## ZrCo4Al (F-43m), no spin
r2SCAN meta-GGA results
formation energy: -0.14 eV per atom

## guanajuatite (bismuth selenide)
the study of doping limits (r²SCAN+rVV10, against HSE06's band edges) results
n-type doping limit below the conduction-band bottom: 0.05 eV
p-type doping limit above the valence-band top: 0.21 eV